Simulation summary

Formula & Symmetry & Method & Mixing enthalpy with respect to Imm2 Ge$_{3}$Si$_{2}$C and Imm2 Sn$_{3}$Si$_{2}$C [meV atom⁻¹] \\
\hline
monoclinic Sn$_{2}$GeSi$_{2}$C & #8 & HSE06 & 101.2 \\